Within r²SCAN, (100) cleavage through a layer of substitutional V on Mo sites in Mo [Im-3m] (1 V per 4 primitive in-plane unit cells (planar density 2.52 × 10¹⁴ cm⁻²), electrically neutral cell, fracture plane between layers initially 1.58 Å apart) (remark: not checked against measurements; r2SCAN probably overstates the clean faces' magnetism) is found to have a change in work of separation per V solute atom vs. the undoped crystal, without surface relaxation of -0.44 eV, a σ_max of the rigid traction–separation curve of 43.2 GPa and a relative change in cohesive strength (peak traction) vs. the pure crystal of 0.8 %.